transition-state theory on r2SCAN+rVV10 (no better than guessing on published processes) gives the initial uptake of bis(ethylcyclopentadienyl)ruthenium after the inhibitor 1-hexyne (100 Pa; a full layer wherever it stays) on bare Cu(111) versus methylated amorphous SiO2 (a model of SiOCH), with 2.8 Si-CH3 and 1.4 OH per nm² (precursor at 10 Pa) (remark: this method missed its lab check on sticking probabilities; first steps on ideal surfaces, not a film's selectivity; one patch of a glass that a learned potential made; the slab may have a lower form; this approach missed its lab check on selectivity; uptake on Cu(111) is rough; uptake on SiOCH may be too high) a log10 of the Cu(111)/SiOCH uptake rate ratio at 250 °C of -22.6 and a log10 of the Cu(111)/SiOCH uptake rate ratio at 350 °C of -19.7.